First-principles data

Within r2SCAN, interstitial Fe in Sc3MoN4 (P2/c) is found to have a ΔV on adding one Fe atom of 17.4 Å³ and a change in total magnetic moment of the cell on adding one Fe atom of 0.01 Bohr magnetons. Within r2SCAN, a Fe interstitial (Feᵢ) in MgTa₂N₄ (Cmcm) is found to have a ΔV on adding one Fe atom of 11.1 Å³ and a change in total magnetic moment of the cell on adding one Fe atom of 2.63 Bohr magnetons. A Fe interstitial (Feᵢ) in Mg₂Sn₂As₃P (C2) was studied in r²SCAN+rVV10, where its ΔV on adding one Fe atom equals 17.9 Å³ and its change in total magnetic moment of the cell on adding one Fe atom equals 2.13 Bohr magnetons. A Fe interstitial (Feᵢ) in Hf₄SiN₃ (P6₃/mmc) was studied in r2SCAN, where its ΔV on adding one Fe atom equals 8.7 Å³ and its change in total magnetic moment of the cell on adding one Fe atom equals 1.16 Bohr magnetons. Interstitial Fe in ZnBeGe2N4 (I-4) was studied in r2SCAN, where its ΔV on adding one Fe atom equals 18.0 Å³ and its change in total magnetic moment of the cell on adding one Fe atom equals 2 Bohr magnetons. Interstitial Fe in Ca2Pd9As3 (C2/c) was studied in r2SCAN, where its ΔV on adding one Fe atom equals 15.9 Å³ and its change in total magnetic moment of the cell on adding one Fe atom equals 3.26 Bohr magnetons. Within r2SCAN, a Fe interstitial (Feᵢ) in Cu₃Si (P6₃/mmc) is found to have a ΔV on adding one Fe atom of 22.3 Å³ and a change in total magnetic moment of the cell on adding one Fe atom of 2.33 Bohr magnetons. Within r2SCAN, a Fe interstitial (Feᵢ) in AgTaO₃ (R3̄c) is found to have a ΔV on adding one Fe atom of 13.5 Å³. Within r2SCAN, a Fe interstitial (Feᵢ) in Cs₂K₂TeO₅ (P4₂/mnm) is found to have a ΔV on adding one Fe atom of 47.4 Å³ and a change in total magnetic moment of the cell on adding one Fe atom of 4 Bohr magnetons. A Fe interstitial (Feᵢ) in Na₂CdGe₂Se₆ (Cc) was studied in r²SCAN+rVV10, where its ΔV on adding one Fe atom equals 9.4 Å³ and its change in total magnetic moment of the cell on adding one Fe atom equals 4 Bohr magnetons. A Fe interstitial (Feᵢ) in Ba₂Y₂O₅ (C2/m) was studied in r2SCAN, where its ΔV on adding one Fe atom equals 58.4 Å³ and its change in total magnetic moment of the cell on adding one Fe atom equals 2 Bohr magnetons. A Fe interstitial (Feᵢ) in Cd₂ZnSe₂S (Cmc2₁) was studied in r²SCAN+rVV10, where its ΔV on adding one Fe atom equals 12.9 Å³ and its change in total magnetic moment of the cell on adding one Fe atom equals 2.12 Bohr magnetons.